Simulation summary

[r2SCAN on HSE06 geometries] hexagonal BN, Mg–Mg complex (Mg_B–Mg_B), at the measured lattice, charge -1, spin 1/2, about C1 symmetry, nucleus: N with 1 B at 1.38 Å and 2 Mg at 1.92 to 2.00 Å, with the most spin (remark: this charge is never the stable one; in a test radical the isotropic part was over 25% off the all-electron value): isotropic ¹⁴N hfcc = 51.2 MHz, nitrogen-14 anisotropic hyperfine parameter (A∥ − a)/2 = 38.2 MHz
[HSE06] wurtzite AlN (P63mc), Ta on Al's site, charge 0, spin 1, about C3v symmetry, nucleus: N with 3 Al at 1.87 to 1.88 Å and 1 Ta at 2.21 Å, 2.21 Å from the atom with the most spin: isotropic ¹⁴N hfcc = -2.96 MHz, nitrogen-14 anisotropic hyperfine parameter (A∥ − a)/2 = -0.86 MHz, e²Qq/h (¹⁴N) = 0.47 MHz, η_EFG = 0.00, site spin magnetisation (Voronoi-cell integration) = 0.082 electrons, s contribution to the site's PAW-sphere spin magnetisation = -0.002 electrons